Computed values

triclinic Pb4H6Cl10Si4 [P-1, triclinic], at a pressure of 1.5 GPa by rVV10 (remark: doubtful) => harmonic average of the effective mass of holes over crystal directions 3.330 m₀
orthorhombic Mg6ZnAl [Amm2, orthorhombic] by r2SCAN => mass per unit volume 2.458 g cm⁻³, ⟨dNN⟩ 3.035 Å, a-axis length 8.608 Å, cell length b 6.136 Å, c lattice constant 18.28 Å
triclinic BaSrIn4O8 [P1, triclinic] by PBEsol (remark: doubtful) => harmonic average of the effective mass of holes over crystal directions 2.249 m₀
rhombohedral MgCdHg2S4 [R3m, rhombohedral] by r2SCAN => K0 59 GPa
monoclinic H4CrO2Cl2 [C2/m, monoclinic], ferromagnetic alignment by r2SCAN => largest atomic spin magnetic moment 3.071 Bohr magnetons
monoclinic Ba2Au6Tl5In [Pm, monoclinic] by PET-MAD-S 1.6 (machine-learned potential) => formation energy -0.41 eV per atom
TlFeCl6 [R-3] by MS0 => formation energy -0.71 eV per atom
tetragonal MoCr8 [I4/mmm, tetragonal] by PET-OMat-S (machine-learned potential) => K0 207 GPa
trigonal Ba2SrS3 [P-3m1, trigonal] by PBEsol => harmonic average of the effective mass of holes over crystal directions 0.538 m₀, G_Hill 28.15 GPa, E_VRH 70.75 GPa, elastic stiffness constant C11 82.88 GPa, elastic stiffness constant C12 26.50 GPa
hexagonal ZrCr6Ge6 [P6/mmm, hexagonal], uniaxial strain ε = -1.5% along [0001] by MS-PBEl => N(E) within ~0.4 eV of EF 0.707 states/eV per atom
tetragonal Mg2Sn2STe3 [P4mm, tetragonal] by r2SCAN (remark: doubtful: the gap is so narrow that the bands may be inverted) => CBM effective mass 0.18 m₀
rhombohedral GeSnSTe [R3m, rhombohedral] by SevenNet-l3i5 (machine-learned potential) => K0 31 GPa
orthorhombic ordered In0.25Al0.75As [Pmm2, orthorhombic] by r2SCAN => volume 24.1 Å³ per atom
hexagonal Sc3Ir2Mg3 [P-62m, hexagonal] by MACE-MPA-0 (machine-learned potential) => G_Hill 28.52 GPa, E_VRH 76.74 GPa, elastic stiffness constant C11 131.4 GPa, elastic stiffness constant C12 66.99 GPa, elastic stiffness constant C13 66.16 GPa, elastic stiffness constant C33 94.09 GPa
ilmenite-type nickel(II) titanate, at a pressure of 4 GPa by r²SCANh => largest atomic spin magnetic moment 1.691 Bohr magnetons [observed: NiTiO3 (ilmenite, R-3) at ambient pressure: ordered moment = 2.25 μB (for Ni)]
monoclinic Sr2Bi2O2Se3 [C2/m, monoclinic] by PBEsol => CBM effective mass 0.32 m₀